[HISS] MnTi2Te6, sheet: density of states within about 0.4 eV of the Fermi level = 0.206 states/eV per atom, spin polarisation near the Fermi level = 49.40 %, largest spin moment on one atom = 4.309 μB
[r2SCAN meta-GGA] Cr5Ge3C (space group P6_3/mcm, hexagonal), Co_Cr (8-fold site), on 1 of 20 sublattice sites (remark: doubtful): density of states within about 0.4 eV of the Fermi level = 0.614 states/eV per atom, spin polarisation near the Fermi level = 40.37 %, net spin moment of the cell = 38.74 μB, largest spin moment on one atom = 2.894 μB
[BEEF-vdW] Pt5Ge (space group C2/m, monoclinic): density of states within about 0.4 eV of the Fermi level = 0.777 states/eV per atom
[GGA-PBEsol] rhombohedral NiLaO3, Te_Ni, 25% Te doping (remark: doubtful): density of states within about 0.4 eV of the Fermi level = 0.189 states/eV per atom, spin polarisation near the Fermi level = -31.77 %, net spin moment of the cell = 2 μB, largest spin moment on one atom = 1.314 μB
[TM] GaRu3Ti2 (space group P-3m1, trigonal), In_Ga, on 1 of 6 sublattice sites: density of states within about 0.4 eV of the Fermi level = 0.586 states/eV per atom
[r2SCAN+D3(BJ)] Cd2Mg4YLa (space group P4/mmm, tetragonal): density of states within about 0.4 eV of the Fermi level = 0.392 states/eV per atom, energy of mixing from LaYCd6 and LaYMg6 in the P4/mmm structure = 17.81 meV/atom
[r2SCAN meta-GGA] ordered In0.875Al0.125 (space group Fm-3m, cubic), neutral V_In (next to 2 Al and 10 In), 32 atoms/cell (remark: doubtful): density of states within about 0.4 eV of the Fermi level = 0.526 states/eV per atom
[GGA-PBEsol] Co4Ni8Cu (space group C2/m): density of states within about 0.4 eV of the Fermi level = 1.207 states/eV per atom, spin polarisation near the Fermi level = -65.78 %, shear modulus (Hill average) = 111.5 GPa, Young's modulus (Hill average) = 287.8 GPa, largest spin moment on one atom = 1.723 μB, Poisson's ratio (Hill average) = 0.290
[r2SCAN+D3(BJ)-ATM+SOC] W2Nb2Ti3N7 (space group P3m1, trigonal), Hf_W (site 2 of 2), 12.5% Hf doping: density of states within about 0.4 eV of the Fermi level = 0.382 states/eV per atom
[r2SCAN meta-GGA] AlWBa2O6 (space group I4/mmm, tetragonal), neutral O_i, 30 atoms/cell: density of states within about 0.4 eV of the Fermi level = 0.185 states/eV per atom
[r2SCAN+SOC] La3W2N6 (space group I4/mmm), neutral La vacancy (9-fold site), 33-atom cell: density of states within about 0.4 eV of the Fermi level = 0.288 states/eV per atom
[PBEsol+SOC] DyNi2Ge2 (space group I4/mmm), Si substituting for Ge, 25% Si: density of states within about 0.4 eV of the Fermi level = 1.533 states/eV per atom, net spin moment of the cell = 9.555 μB, largest spin moment on one atom = 4.596 μB, largest orbital moment on one atom, in size = 2.771 μB
[HISS] Al6TiSc (space group P4/mmm, tetragonal), Cd_Al (next to 8 Al, 2 Sc and 2 Ti), on 1 of 24 sublattice sites: density of states within about 0.4 eV of the Fermi level = 0.285 states/eV per atom
[HSE06 hybrid DFT] PtCaGe (space group P31m, trigonal): density of states within about 0.4 eV of the Fermi level = 0.338 states/eV per atom
[MS1] In3AlN3As (space group P3m1), Sn substituting for As, 1 in 4: density of states within about 0.4 eV of the Fermi level = 0.111 states/eV per atom
[HSE06 hybrid DFT] AlZn7 (space group P-6m2, hexagonal), Cd_Zn (site 3 of 3), on 1 of 21 sublattice sites: density of states within about 0.4 eV of the Fermi level = 0.181 states/eV per atom
[DFT-LDA] Ga6N2PAs3 (space group P1, triclinic), C_N (site 2 of 2), on 1 of 4 sublattice sites: density of states within about 0.4 eV of the Fermi level = 0.128 states/eV per atom
[r2SCAN meta-GGA] Ti2WZr2C5 (space group R-3m, rhombohedral): density of states within about 0.4 eV of the Fermi level = 0.224 states/eV per atom
[vdW-DF3-opt2] CoRhMo2 (space group P4/mmm, tetragonal): density of states within about 0.4 eV of the Fermi level = 0.750 states/eV per atom
[GGA-PBEsol] Mn5PtC2 (space group Immm): density of states within about 0.4 eV of the Fermi level = 1.060 states/eV per atom, spin polarisation near the Fermi level = 13.44 %, largest spin moment on one atom = 1.249 μB
[HSE06 hybrid DFT] Ni3Pd3Co4 (space group P3m1, trigonal): density of states within about 0.4 eV of the Fermi level = 0.423 states/eV per atom, spin polarisation near the Fermi level = -42.99 %, largest spin moment on one atom = 2.311 μB
[r2SCAN meta-GGA] Pb8CuMg15 (space group F-43m, cubic): density of states within about 0.4 eV of the Fermi level = 0.143 states/eV per atom
[HSE06 hybrid DFT] Cu3Ag4 (space group I4mm, tetragonal), neutral O_i, 35 atoms/cell: density of states within about 0.4 eV of the Fermi level = 0.209 states/eV per atom
[GGA-PBEsol] SnPtHf6 (space group Pm-3, cubic), neutral Sn_Pt, 32 atoms/cell: density of states within about 0.4 eV of the Fermi level = 0.810 states/eV per atom